compound, space group, case, functional, remark, result
LaAlSe₂, Cm, at p = 6 GPa, SCAN+rVV10, -, volume 22.8 Å³/atom
Cr₃AlN₂, P6₃/mmc, -, r2SCAN meta-GGA, -, density of states within about 0.4 eV of the Fermi energy 0.419 states/eV per atom; spin polarization near the Fermi level 6.09 %; G_Hill 131.1 GPa; Hill Young's modulus EH 316.5 GPa; stiffness matrix element C11 360.9 GPa; stiffness matrix element C12 90.32 GPa
HfCoSi, Pnma, -1.2% biaxial strain in the (001) plane, BLYP, -, density of states within about 0.4 eV of the Fermi energy 0.680 states/eV per atom
BeMn₃Te₄, P4̄m2, -, PBEsol+SOC, not the ground state, magnetic moment per atom 1.86 μ_B/atom
Ge₂C₃, R3m, at p = 2 GPa, WC, -, volume 11.0 Å³/atom
Ca₃HfMn₂O₉, P3̄m1, using the Sr₃HfMn₂O₉ cell parameters, PBEsol+DMFT, -, largest lasting magnetic moment of any d shell in the paramagnetic regime 2.930 μ_B; maximum instantaneous local moment of a d shell 3.137 μ_B
KBa₂O₆Br, R3̄, -, GAM, -, median photon energy of the optical transitions 8.402 eV
CuS₂C₂O₆F₆, P1̄, uniaxial strain ε = -1% along [010], HSE06+D3(BJ), -, magnetic moment per atom 0.06 μ_B/atom